WC run on ordered LiMg0.5Zn0.5N (R3m) finished: hole effective mass m_h* harmonically averaged over directions = 0.460 m0
r2SCAN meta-GGA run on ordered Sn0.125Si0.875C (F-43m) finished: hole effective mass m_h* harmonically averaged over directions = 0.614 m0
r2SCAN meta-GGA run on Al5AsSb4 (I-4m2) finished: hole effective mass m_h* harmonically averaged over directions = 0.217 m0
r2SCAN meta-GGA run on Mo4SnPb3O16 (R3) (remark: doubtful) finished: hole effective mass m_h* harmonically averaged over directions = 4.394 m0
HSE06 hybrid DFT run on Ba2Er2O5 (C2/m) finished: hole effective mass m_h* harmonically averaged over directions = 1.254 m0, largest local magnetic moment (spin contribution) = 2.966 μ_B
r2SCAN meta-GGA run on Pb4ZnS5 (I4) (remark: doubtful) finished: hole effective mass m_h* harmonically averaged over directions = 0.457 m0
AM05 run on ordered Cd0.5Hg0.5BeTe2 (P3m1) finished: hole effective mass m_h* harmonically averaged over directions = 0.187 m0
mTASK run on ordered Ag2AuTa0.5Nb0.5Se4 (P-4m2) finished: hole effective mass m_h* harmonically averaged over directions = 0.615 m0
r2SCAN meta-GGA run on ordered RbI0.5Cl0.5 (Amm2) finished: hole effective mass m_h* harmonically averaged over directions = 1.925 m0, maximum phonon frequency at Γ (simulation cell) = 113.9 cm-1, enthalpy of mixing ΔH_mix from the P63/mmc end members RbI and RbCl = 23.88 meV atom⁻¹
DFT (PBEsol) run on Ba4GeS5 (I4) (remark: doubtful) finished: hole effective mass m_h* harmonically averaged over directions = 1.739 m0
DFT-LDA run on Ca2MgS3 (P-3m1) finished: hole effective mass m_h* harmonically averaged over directions = 0.503 m0
r2SCAN meta-GGA run on ordered Mg0.6Hg0.4S0.2Se0.8 (R3m) finished: hole effective mass m_h* harmonically averaged over directions = 0.225 m0
r2SCAN meta-GGA run on Mg4SnGeO8 (F-43m) (remark: doubtful) finished: hole effective mass m_h* harmonically averaged over directions = 0.912 m0
r2SCAN meta-GGA run on Ba3BN3 (P4/mmm) (remark: doubtful) finished: hole effective mass m_h* harmonically averaged over directions = 0.574 m0
DFT (PBEsol) run on ordered Cd0.4Mg0.6S0.2Se0.8 (R3m) finished: hole effective mass m_h* harmonically averaged over directions = 0.425 m0
r2SCAN meta-GGA run on ScC3O6H3 (R3m) (remark: doubtful) finished: hole effective mass m_h* harmonically averaged over directions = 1.495 m0
r2SCAN meta-GGA run on ordered Ba0.5Sr0.5IBr (Pmn2_1) finished: hole effective mass m_h* harmonically averaged over directions = 0.921 m0, maximum phonon frequency at Γ (simulation cell) = 129.1 cm-1, enthalpy of mixing ΔH_mix from the Pnma end members BaIBr and SrIBr = 5.633 meV atom⁻¹
DFT-LDA run on ordered InAl0.5Ga0.5BN3 (P1) finished: hole effective mass m_h* harmonically averaged over directions = 1.579 m0
optB88-vdW run on GaBNP (P3m1), (0001)-plane biaxial strain: -2.4% finished: hole effective mass m_h* harmonically averaged over directions = 0.410 m0
mBEEF run on Rb2Na2ThO4 (C2/m) (remark: doubtful) finished: hole effective mass m_h* harmonically averaged over directions = 5.380 m0
DFT (PBEsol) run on SrLaZnNbO6 (P1) (remark: doubtful) finished: hole effective mass m_h* harmonically averaged over directions = 0.741 m0
r2SCAN meta-GGA run on Ga4BAs3Sb2 (Cm) finished: hole effective mass m_h* harmonically averaged over directions = 0.113 m0
DFT (PBEsol) run on Y2ScAlS6 (R3) finished: hole effective mass m_h* harmonically averaged over directions = 0.496 m0, isotropic shear modulus μ (Hill approximation) = 28.93 GPa, VRH Young's modulus = 77.20 GPa, elastic constant C11 = 127.5 GPa, elastic constant C12 = 76.01 GPa
DFT (PBEsol) run on Li2BaO2 (P-3m1) (remark: doubtful) finished: hole effective mass m_h* harmonically averaged over directions = 1.575 m0